{"formula": "La₂Ni₃Si₂", "case": "(001)-oriented slab, about 12 Å thick (on the ordered crystal's own axes)", "xc": "HSE06", "calculated E_gap [eV]": 0.00}
{"formula": "InBiTe2", "sg": "R3m", "case": "(11-20) surface, 8.8 Å film", "xc": "r2SCAN", "calculated E_gap [eV]": 0.97}
{"formula": "triclinic Mg₂Cd₄TeSe₅", "sg": "P1, triclinic", "xc": "r²SCAN0", "calculated E_gap [eV]": 2.96}
{"formula": "monoclinic Ag₂Cu₃F₈(110) slab", "sg": "C2/m, monoclinic", "case": "10.2 Å film", "xc": "r²SCAN+rVV10", "calculated E_gap [eV]": 1.17}
{"formula": "monoclinic TiAgIn", "sg": "C2/m, monoclinic", "xc": "HSE06", "calculated E_gap [eV]": 0.00}
{"formula": "hexagonal YAgAl", "sg": "P-6m2, hexagonal", "xc": "r²SCAN+D3(BJ)-ATM", "calculated E_gap [eV]": 0.00}
{"formula": "orthorhombic Zn₃S₂Se(110) slab", "sg": "Cmc2₁, orthorhombic", "case": "3.8 Å film", "xc": "HSE06", "calculated E_gap [eV]": 4.07}
{"formula": "monoclinic Pd₃PtSi₈", "sg": "C2/m, monoclinic", "xc": "HSE06", "calculated E_gap [eV]": 0.00}
{"formula": "TaNbP4", "sg": "P1", "xc": "HISS", "calculated E_gap [eV]": 0.00}
{"formula": "monoclinic RhPtAg", "sg": "P2/m, monoclinic", "xc": "HSE06", "calculated E_gap [eV]": 0.00}
{"formula": "monoclinic FrAsH(010) slab", "sg": "C2/m, monoclinic", "case": "5.7 Å film", "xc": "PBEsol", "calculated E_gap [eV]": 0.61}
{"formula": "NiSeO3", "sg": "Pnma", "xc": "HSE06", "remark": "not the ground state", "calculated E_gap [eV]": 4.17}